{"compound": "BN", "space_group": "P-6m2", "system": "(11-23) surface", "method": "r2SCAN+D4", "surface energy per unit area [J m⁻²]": 3.54}
{"compound": "LiPaO3", "space_group": "R-3m", "system": "(01-15) surface", "method": "r2SCAN+rVV10", "surface energy per unit area [J m⁻²]": 0.98}
{"compound": "Ca2ZrHO2", "space_group": "P4/nmm", "system": "(001) surface", "method": "r2SCAN+rVV10", "surface energy per unit area [J m⁻²]": 0.73}
{"compound": "trigonal Hg₂Hf₄CN₂", "space_group": "P-3m1", "system": "(0001) surface", "method": "r2SCAN+rVV10", "surface energy per unit area [J m⁻²]": 1.11}
{"compound": "tetragonal Y₂SbTe", "space_group": "P4/mmm", "system": "(1 1 0) surface", "method": "r2SCAN", "surface energy per unit area [J m⁻²]": 0.52}
{"compound": "cubic NiLa", "space_group": "Pm-3m", "system": "(1 1 0) surface, ISPIN = 1", "method": "r2SCAN", "surface energy per unit area [J m⁻²]": 0.71}
{"compound": "L12 Rh₃Ti", "system": "(1 1 0) surface", "method": "r2SCAN", "surface energy per unit area [J m⁻²]": 2.53}
{"compound": "trigonal Cu₂ZrP₂", "space_group": "P-3m1", "system": "(01-11) surface", "method": "r2SCAN+rVV10", "surface energy per unit area [J m⁻²]": 0.98}